DFT results

## Cs2PdH2 (Pnnm), neutral V_{Pd} center, 30-atom cell, from the pure elements
BLYP results
remark: doubtful: it includes the strain energy of another functional's geometry
formation energy: 1.14 eV

## Pb4SnS3Se2 (Imm2), (100) surface plane, 8.4 Å film
HISS+SOC results
calculated band gap: 1.38 eV

## V5GaGe2 (C2/c), neutral Ge_{Ga} center, 32-atom cell
HISS results
density of states within about 0.4 eV of the Fermi level: 0.494 states/eV per atom

## Cu2ZnSiS2Se2 (C2), Cl_{S} center, 6.25% Cl
DFT-HSE06 results
calculated gap between filled and empty levels: 0.000 eV

## GeSiC (Cm), neutral V_{Si} center (next to 2 C), 36-atom cell
GFN1-xTB (tight binding) results
density of states within about 0.4 eV of the Fermi level: 0.187 states/eV per atom

## MgCdHg6S8 (P-42m), neutral S_{Hg} center (site 2 of 3), 32-atom cell, from the pure elements
r2SCAN+SOC results
remark: doubtful: it includes the strain energy of another functional's geometry
formation energy: 2.13 eV

## ordered GeSe0.5Te0.5 (R3m)
DFT-HSE06 results
calculated smallest direct gap: 0.942 eV

## Zr4NiSn (P4/mcc), neutral Sn vacancy, 24-atom cell
DFT-PBEsol results
density of states within about 0.4 eV of the Fermi level: 1.256 states/eV per atom

## SrIrCuZn (R3m), neutral Ir_{Zn} center, 32-atom cell
DFT-PBEsol results
density of states within about 0.4 eV of the Fermi level: 0.491 states/eV per atom

## Ni2AgSi (P4/mmm), (110) surface plane, 9.7 Å film
SCAN+rVV10 results
density of states within about 0.2 eV of the Fermi level: 0.378 states/eV per atom

## GaAl2B2As5 (R3m), (11-20) surface plane, 5.6 Å film
DFT-r2SCAN results
surface energy: 0.71 J/m2

## PdCuSn2 (P-3m1), (11-20) surface, 6.1 Å film
DFT-r2SCAN results
work function: 4.25 eV

## TiNbMnRu (P4mm)
PET-OMat-S (machine-learned potential) results
remark: without LO-TO splitting
highest zone-center phonon frequency: 330 cm-1

## Hf3Zr3C2N4 (P3m1), O_{C} center (next to 6 Zr), 1 in 6
DFT-PBEsol results
density of states within about 0.4 eV of the Fermi level: 0.266 states/eV per atom

## Ti2TaMo6 (C2/m), neutral V_{Mo} center (14-fold site), 27-atom cell
SG4 results
density of states within about 0.4 eV of the Fermi level: 0.984 states/eV per atom

## 4H-ZnS, Zr_{Zn} center (site 2 of 2), 1 in 16
DFT-HSE06 results
remark: doubtful: it includes the strain energy of another functional's geometry
substitution energy: 1.11 eV